A free-standing 2D crystal of InGa5Te6 in Cm (N = 2 layers) was studied in r²SCAN+D4, where its theoretical band gap equals 1.47 eV. PbSnTe2(110) surface in P4/mmm (film thickness 13.0 Å) was studied in PBE, where its theoretical band gap equals 0.74 eV. A free-standing 2D crystal of AlSb in R-3m (1L) was studied in r²SCAN+D4, where its theoretical band gap equals 0.00 eV. Experiment gives bulk AlSb (phase not stated) a band gap of 1.65 eV (77 K, indirect). wurtzite AlN in P63mc was studied in HSE06@PBE, where its theoretical band gap equals 5.39 eV. Experimentally, it has a band gap of 6.2 eV (wurtzite, 300 K, direct).